1. HfPdAgIn (space group F-43m, No. 216): PET-OMAD-S (machine-learned potential) lowest ω<sub>opt</sub>(Γ) (< 0 if imaginary) 100.2 1/cm
2. La<sub>3</sub>RhAl<sub>3</sub>Ge<sub>2</sub> (space group P-62m, No. 189): PET-OMat-S (machine-learned potential) lowest ω<sub>opt</sub>(Γ) (< 0 if imaginary) 73.37 1/cm
3. Cs2SiH6 (space group P-3m1): PBEsol lowest ω<sub>opt</sub>(Γ) (< 0 if imaginary) 61.69 1/cm
4. Zr3TiSe8 (space group R-3m): rVV10 lowest ω<sub>opt</sub>(Γ) (< 0 if imaginary) -67.55 1/cm